Simulation summary

Crystal	Space group	Case	Method	Remark	Result
YSc2InN4	I-4m2	+2.4% biaxial strain in the (110) plane	DFT (PBE)	doubtful	strain-induced change in total energy 16.38 meV per atom
NbTaN2	P-3m1	on the lattice of HfTaN2	DFT (PBEsol)	doubtful: the average over energy may be far from the value at the Fermi level itself, and can even change the other way	average DOS within approximately ±0.2 eV of the Fermi level 0.342 states/eV per atom
Pb2ZrTiO6	Fm-3m	-	DFT (r2SCAN)	-	mh* (harmonic average over directions) 0.476 m₀
Cr3Re	P4/mmm	-	DFT (PBEsol)	-	atomic volume 12.1 A^3/atom
ZrTiTaN3	P3m1	-	DFT (PBEsol)	-	atomic volume 10.5 A^3/atom
Cs5RbI6	P2/m	-	PET-MAD-S 1.6 (machine-learned potential)	-	ΔHf -1.90 eV/atom
Sc2InAl2N5	I4/mmm	+2% uniaxial strain along [001]	DFT (r2SCAN)	-	effective mass of electrons 0.32 m₀
In4Ga2Se5S	-	2D sheet, -0.75% biaxial strain in its plane	DFT (PBEsol)	-	calculated minimum direct band gap 1.983 eV